First-principles data

compound & space group & theory & remark & result \\
\hline
Hf$_2$S$_3$Se & P-3m1, #164 & r2SCAN+rVV10 & - & maximum phonon frequency 334 cm-1; average phonon wavenumber 195 cm-1; Debye temperature from the mean phonon frequency 374 K; width of the largest phonon bandgap 12 cm-1; ZPE 36.3 meV atom⁻¹; mass-specific isochoric heat capacity at 298 K 0.258 J/g·K \\
PdSn$_3$Sr & I4mm, #107 & DFT-r2SCAN & - & maximum phonon frequency 192 cm-1; average phonon wavenumber 105 cm-1; Debye temperature from the mean phonon frequency 201 K; width of the largest phonon bandgap 9 cm-1; ZPE 19.4 meV atom⁻¹; mass-specific isochoric heat capacity at 298 K 0.221 J/g·K \\
AuInS$_2$ & P6$_3$/mmc, #194 & DFT-r2SCAN & - & maximum phonon frequency 420 cm-1; average phonon wavenumber 185 cm-1; Debye temperature from the mean phonon frequency 355 K; width of the largest phonon bandgap 80 cm-1; ZPE 34.4 meV atom⁻¹; mass-specific isochoric heat capacity at 298 K 0.243 J/g·K \\
patronite S$_4$V & - & r2SCAN+rVV10 & - & maximum phonon frequency 573 cm-1; average phonon wavenumber 270 cm-1; Debye temperature from the mean phonon frequency 518 K; width of the largest phonon bandgap 140 cm-1; ZPE 50.2 meV atom⁻¹; mass-specific isochoric heat capacity at 298 K 0.591 J/g·K \\
Pd$_3$S$_2$ & R32, #155 & DFT-r2SCAN & - & maximum phonon frequency 312 cm-1; average phonon wavenumber 177 cm-1; Debye temperature from the mean phonon frequency 340 K; width of the largest phonon bandgap 20 cm-1; ZPE 33.0 meV atom⁻¹; mass-specific isochoric heat capacity at 298 K 0.303 J/g·K \\
Fe$_2$SSe & P4mm, #99 & r2SCAN+rVV10 & - & maximum phonon frequency 354 cm-1; frequency of the highest longitudinal optical (LO) mode at the Γ point 354 cm-1; average phonon wavenumber 201 cm-1; Debye temperature from the mean phonon frequency 387 K; width of the largest phonon bandgap 17 cm-1; ZPE 37.5 meV atom⁻¹ \\
Ge1 K1 S4 Tb1 & P2_1, monoclinic & r2SCAN+rVV10 & - & maximum phonon frequency 447 cm-1; frequency of the highest longitudinal optical (LO) mode at the Γ point 447 cm-1; average phonon wavenumber 196 cm-1; Debye temperature from the mean phonon frequency 375 K; width of the largest phonon bandgap 87 cm-1; ZPE 36.4 meV atom⁻¹ \\
CaGaP & Pnma & DFT-r2SCAN & has imaginary modes; may be too low, without LO-TO splitting & maximum phonon frequency 349 cm-1 \\
Cs$_2$Li$_2$O$_4$Si & P-1, #2 & DFT-r2SCAN & - & maximum phonon frequency 976 cm-1; frequency of the highest longitudinal optical (LO) mode at the Γ point 976 cm-1; average phonon wavenumber 363 cm-1; Debye temperature from the mean phonon frequency 697 K; width of the largest phonon bandgap 173 cm-1; ZPE 67.5 meV atom⁻¹ \\
Be$_2$(AsO$_4$)(OH)·2H$_2$O & P2$_1$/c, #14 & r2SCAN+rVV10 & - & maximum phonon frequency 3763 cm-1; frequency of the highest longitudinal optical (LO) mode at the Γ point 3763 cm-1; average phonon wavenumber 894 cm-1; Debye temperature from the mean phonon frequency 1716 K; width of the largest phonon bandgap 1413 cm-1; ZPE 166.3 meV atom⁻¹ \\
O$_{10}$P$_2$SrV$_2$ & Fdd2, #43 & r2SCAN+U & - & maximum phonon frequency 1140 cm-1; frequency of the highest longitudinal optical (LO) mode at the Γ point 1129 cm-1; average phonon wavenumber 475 cm-1; Debye temperature from the mean phonon frequency 910 K; width of the largest phonon bandgap 172 cm-1; ZPE 88.3 meV atom⁻¹ \\
GaHf$_2$Pd$_2$Sb & I-42d, #122 & DFT-r2SCAN & - & maximum phonon frequency 214 cm-1; frequency of the highest longitudinal optical (LO) mode at the Γ point 214 cm-1; average phonon wavenumber 144 cm-1; Debye temperature from the mean phonon frequency 277 K; width of the largest phonon bandgap 0 cm-1; ZPE 26.9 meV atom⁻¹ \\
Ba$_2$InLaS$_5$ & Cmc2$_1$, #36 & r2SCAN+rVV10 & - & maximum phonon frequency 351 cm-1; frequency of the highest longitudinal optical (LO) mode at the Γ point 351 cm-1; average phonon wavenumber 162 cm-1; Debye temperature from the mean phonon frequency 310 K; width of the largest phonon bandgap 15 cm-1; ZPE 30.1 meV atom⁻¹ \\
Au$_2$BaGeS$_4$ & C222$_1$, #20 & DFT-r2SCAN & - & maximum phonon frequency 381 cm-1; frequency of the highest longitudinal optical (LO) mode at the Γ point 381 cm-1; average phonon wavenumber 179 cm-1; Debye temperature from the mean phonon frequency 344 K; width of the largest phonon bandgap 72 cm-1; ZPE 33.3 meV atom⁻¹ \\
InIrO$_4$ & P2$_1$/c, #14 & DFT-r2SCAN & may be too low, without LO-TO splitting & maximum phonon frequency 719 cm-1 \\
Ag$_2$O$_6$TeTi & R3, #146 & DFT-r2SCAN & - & maximum phonon frequency 692 cm-1; frequency of the highest longitudinal optical (LO) mode at the Γ point 688 cm-1; average phonon wavenumber 332 cm-1; Debye temperature from the mean phonon frequency 637 K; width of the largest phonon bandgap 43 cm-1; ZPE 61.7 meV atom⁻¹ \\
monoclinic BaO$_5$Si$_2$ & - & DFT-r2SCAN & - & maximum phonon frequency 1182 cm-1; average phonon wavenumber 473 cm-1; Debye temperature from the mean phonon frequency 907 K; width of the largest phonon bandgap 160 cm-1; ZPE 88.0 meV atom⁻¹; mass-specific isochoric heat capacity at 298 K 0.483 J/g·K \\
Cu$_3$S$_8$V$_4$ & Cm, #8 & DFT-r2SCAN & has imaginary modes; may be too low, without LO-TO splitting & maximum phonon frequency 409 cm-1 \\
CaRh2 & Fd-3m & DFT-r2SCAN & - & maximum phonon frequency 259 cm-1; average phonon wavenumber 148 cm-1; Debye temperature from the mean phonon frequency 284 K; width of the largest phonon bandgap 0 cm-1; ZPE 27.6 meV atom⁻¹; mass-specific isochoric heat capacity at 298 K 0.290 J/g·K \\
La7GdO12 & I212121 & DFT-r2SCAN & - & maximum phonon frequency 541 cm-1; frequency of the highest longitudinal optical (LO) mode at the Γ point 536 cm-1; average phonon wavenumber 257 cm-1; Debye temperature from the mean phonon frequency 493 K; width of the largest phonon bandgap 70 cm-1; ZPE 47.8 meV atom⁻¹ \\
double perovskite Ba$_2$NbNdO$_6$ & - & DFT-r2SCAN & - & maximum phonon frequency 780 cm-1; average phonon wavenumber 267 cm-1; Debye temperature from the mean phonon frequency 511 K; width of the largest phonon bandgap 120 cm-1; ZPE 49.6 meV atom⁻¹; mass-specific isochoric heat capacity at 298 K 0.346 J/g·K \\
β-K$_2$Te$_2$ & - & r2SCAN+rVV10 & - & maximum phonon frequency 176 cm-1; average phonon wavenumber 91 cm-1; Debye temperature from the mean phonon frequency 174 K; width of the largest phonon bandgap 24 cm-1; ZPE 16.9 meV atom⁻¹; mass-specific isochoric heat capacity at 298 K 0.293 J/g·K \\
BiIrTe & P213 & DFT-r2SCAN & - & maximum phonon frequency 192 cm-1; frequency of the highest longitudinal optical (LO) mode at the Γ point 192 cm-1; average phonon wavenumber 132 cm-1; Debye temperature from the mean phonon frequency 254 K; width of the largest phonon bandgap 0 cm-1; ZPE 24.6 meV atom⁻¹ \\
Sr4CaF10 & I4/m & DFT-r2SCAN & - & maximum phonon frequency 405 cm-1; frequency of the highest longitudinal optical (LO) mode at the Γ point 405 cm-1; average phonon wavenumber 224 cm-1; Debye temperature from the mean phonon frequency 429 K; width of the largest phonon bandgap 0 cm-1; ZPE 41.6 meV atom⁻¹ \\